Computed values

We ran GGA-PBE on L12 Pd₃Pt (Pm-3m) and found that its elastic Debye temperature θ_D is 260.2 K. When a slab cut parallel to the (110) plane of aluminum phosphide (AlP) (slab thickness of about 10 Å) is calculated with HSE, the calculated bandgap is 1.66 eV.